Simulation summary

DD-r2SCAN predicts that Ti-site Pt (PtTi) in rutile (titanium(IV) oxide) (net magnetization 0 μB (q = 0), 1 μB (q = -1)) (remark: depends on the cell's size) has a mass-weighted displacement ΔQ between charge states 0 and -1 of 1.78 amu^½ Å and a max. atomic displacement, 0/-1 of 0.09 angstrom. r2SCAN meta-GGA gives monoclinic ZrO<sub>2</sub>, space group P21/c, with Ti substituted on 12.5% of the cation sublattice (Zr<sub>28</sub>Ti<sub>4</sub>O<sub>64</sub> SQS supercell, one configuration, matched to the polar phase's (111) plane at -2% biaxial strain, own lowest-energy orientation) (remark: not checked against measurements; the monoclinic phase is strongly distorted) a ΔE vs. polar Pca21 film of -25.0 meV per formula unit.